Task: estimate the r2SCAN result for Ba3Mg2 [P4/mmm, no. 123].
Answer: incompressibility 13 GPa

Q: What does r2SCAN give for Na2SrAsH [P4/mmm, no. 123]?
A: The calculated energy band gap is 0.84 eV.

Task: estimate the r²SCAN+rVV10 result for Ga2TeS2 [Cc, no. 9].
Answer: hole effective mass along a direction 7° from [10−1] 0.42 m_e, hole effective mass along a direction 21° from [101] 2.0 m_e and hole effective mass along b 3.3 m_e

Q: What does r²SCAN+rVV10 give for C12H4F4I2N2 [P-1]?
A: The average electron effective mass is 6.00 m_e.

Q: What does r2SCAN give for BaSrPd4In2 [P-6m2, no. 187]?
A: The shear modulus G is 21.7 GPa, the Young's modulus is 57.0 GPa, the Poisson's ratio ν is 0.31, the calculated density is 7.33 g/cm3, the bulk modulus of elasticity is 46.4 GPa and the universal anisotropic index is 1.0.

Q: What does r²SCAN+rVV10 give for Eu5Sn2As6 [Pbam, no. 55]?
A: The net spin moment is 2.68 μB per atom.

Task: estimate the r2SCAN result for Ca3InN [Pm-3m, no. 221].
Answer: plasma frequency 3.86 eV, v_F,rms 4.89 ×10⁵ m/s and interconnect figure of merit ρλ 16.7 ×10⁻¹⁶ Ω m²

Task: estimate the r2SCAN result for Sr2ZnCoO2Se2 [P3m1, no. 156].
Answer: incompressibility 63 GPa

Task: estimate the r2SCAN result for Zr6RhPt [I4/mmm].
Answer: orbital-resolved DOS at E_F for Zr 4d (eV⁻¹ per Zr atom) 0.78, orbital-resolved DOS at E_F for Rh 4d (eV⁻¹ per Rh atom) 0.33 and orbital-resolved DOS at E_F for Pt 5d (eV⁻¹ per Pt atom) 0.21

Task: estimate the r²SCAN+U result for magnesioferrite (magnesium ferrite).
Answer: electric field gradient V_zz at Mg -0.027 ×10²¹ V/m², η_Q(Mg) 0.00, Mg quadrupolar coupling constant C_Q (absolute value) 0.130 MHz, Mg NQR frequency ν_NQR (highest line) 0.039 MHz, electric field gradient V_zz at Fe -1.64 ×10²¹ V/m² and η_Q(Fe) 0.06

Task: estimate the r²SCAN+rVV10 shifted to the HSE06 gap result for chromium antimony trisulfide [P21/m, no. 11].
Answer: n_∞ 3.39, electronic contribution to the dielectric constant 11.5, n at 589 nm 3.67, static electronic birefringence 0.524, Δn(589 nm) 0.131 and direct absorption onset at α = 1 μm⁻¹ 1.15 eV

Task: estimate the r2SCAN result for SrCoNi [Imma, no. 74].
Answer: net spin moment 0.57 μB per atom

Task: estimate the r2SCAN result for SrFe2C2 [I4/mmm].
Answer: nearest-neighbour Fe–C distance 1.92 angstrom and nearest-neighbour Sr–C distance 3.10 angstrom

Q: What does r2SCAN give for V4Ni5 [I4/mmm, no. 139]?
A: The electronic DOS at the Fermi energy is 0.98 per eV per atom.

Task: estimate the r²SCAN+U result for RbMnCl2F [P4/mmm, no. 123].
Answer: Mn quadrupolar coupling constant C_Q (absolute value) 47.3 MHz, Mn NQR frequency ν_NQR (highest line) 14.2 MHz, electric field gradient V_zz at Cl 8.68 ×10²¹ V/m², η_Q(Cl) 0.25, Cl quadrupolar coupling constant C_Q (absolute value) 17.1 MHz and Cl NQR frequency ν_NQR (highest line) 8.66 MHz

Q: What does r2SCAN give for Ti3Rh4Au [R-3m]?
A: The average interband ε₂ between 800 and 2500 nm is 36.

Task: estimate the r2SCAN result for NiPtCu [Imm2, no. 44].
Answer: Ni 3d orbital occupancy per atom 8.7, normalized first moment of the occupied Ni 3d projected density of states about E_F -2.20 eV, Pt 5d orbital occupancy per atom 9.1, normalized first moment of the occupied Pt 5d projected density of states about E_F -3.61 eV, Cu 3d orbital occupancy per atom 9.7 and normalized first moment of the occupied Cu 3d projected density of states about E_F -2.77 eV

Q: What does r2SCAN give for ScPtIn4 [Cmcm]?
A: The In 5p orbital occupancy per atom is 2.1 and the normalized first moment of the occupied In 5p projected density of states about E_F is -3.65 eV.

Q: What does r2SCAN give for Mg2Cu3Al2 [R-3m, no. 166]?
A: The Al quadrupolar coupling constant C_Q (absolute value) is 3.70 MHz and the Al NQR frequency ν_NQR (highest line) is 1.11 MHz.

Task: estimate the r2SCAN result for WRu2Be [Fm-3m, no. 225].
Answer: nearest-neighbour Ru–Be distance 2.57 angstrom and nearest-neighbour W–Ru distance 2.57 angstrom

Task: estimate the r2SCAN result for K2TlGa3F12 [R-3m].
Answer: electric field gradient V_zz at Ga -9.69 ×10²¹ V/m², η_Q(Ga) 0.05, Ga quadrupolar coupling constant C_Q (absolute value) 40.1 MHz and Ga NQR frequency ν_NQR (highest line) 20.0 MHz

Q: What does r2SCAN give for Ti8C4O3 [C2/m, no. 12]?
A: The shear modulus G is 143 GPa, the Young's modulus is 354 GPa, the Poisson's ratio ν is 0.24, the calculated density is 5.03 g/cm3, the bulk modulus of elasticity is 223 GPa and the universal anisotropic index is 0.04.

Q: What does r2SCAN give for Mg3Pd2Zn3 [Cmcm, no. 63]?
A: The L* (CIELAB colour) is 87, the redness (a*) is 6, the CIE 1976 b* coordinate is 8 and the metric chroma C*_ab is 10.

Task: estimate the r2SCAN result for YCu11Al [C2/m, no. 12].
Answer: product of resistivity and electron mean free path along the least favourable axis 15.6 ×10⁻¹⁶ Ω m²